Computed values

| Formula | Symmetry | Theory | Real part of the dielectric function at 633 nm | Dielectric loss factor ε″ at 633 nm wavelength |
|---|---|---|---|---|
| lanthanum rhodium iridium boride La₂Rh₃Ir₂B₄ | #69 | DFT (r2SCAN) | 5.1 | 19 |